Simulation summary

- hydrogen-passivated Si0.5Ge0.5(100)-2×1 surface (one H on each dimer atom), Ti atom (in C9H21O3Ti; bonded to 3 O, and to Si of the surface) of the adsorbed product of the step Si-H* + Ti(OiPr)4 → Si-Ti(OiPr)3* + iPrOH, coverage 0.82 × 10¹⁴ cm⁻²: HSE06 ΔSCF on r²SCAN+rVV10 geometries (remark: its lab check passed, but had no case like this; one random arrangement of the alloy; its calibration, in a metal, may not carry over; the product may have lower forms; less sure, as electrons probably drifted into a level that the hole pulls down; less sure for a transition metal in a compound) Ti 2p3/2 core ionization energy (relative to the vacuum level of the surface with no adsorbate, calibrated using one experimental peak) 460.88 eV
- monoclinic (P21/c) ZrO2 with Al on 6.25% of the cation sites and Ta on 6.25% of the cation sites, clamped to the polar phase's (001) plane at +2% biaxial strain, in its own lowest orientation, one quasi-random Zr28Al2Ta2O64 cell: r²SCAN+rVV10 (remark: not checked against measurements) calculated E_gap (counting any defect levels) 4.1 eV
- initially adsorbate-free Cu(111) slab with H added at an areal density of 18.2 nm⁻², recoil ejection of Cu from the surface, surface-normal outward recoil, Cu with 9 Cu-Cu / 3 Cu-H bonds to the surface, 0.85 Å below the topmost atom, lateral cell 0.66 nm², 0 K: r²SCAN molecular dynamics (remark: not checked against measurements) estimated kinetic energy remaining in the outward motion of Cu once free of the surface, given a recoil of 5.688 eV 0.10 eV, estimated kinetic energy remaining in the outward motion of Cu once free of the surface, given a recoil of 6.001 eV 0.42 eV, estimated kinetic energy remaining in the outward motion of Cu once free of the surface, given a recoil of 7.747 eV 2.10 eV
- wurtzite-structure AlN with 6.25% cation-site occupancy by silicon and 2.08% charge-compensating metal-site vacancies, (0001)-oriented film at -2% biaxial strain, single Al44Si3N48 special quasirandom structure, lowest unconstrained polarization-switching path found for 48 formula units: LDA (remark: not checked against measurements) energy barrier to polarisation reversal, ΔEb 81.8 meV per formula unit